DFT-PBE run on NbTa2W3 (Cmmm) (remark: doubtful: it includes the strain energy of another functional's geometry) finished: heat of formation = -0.05 eV/atom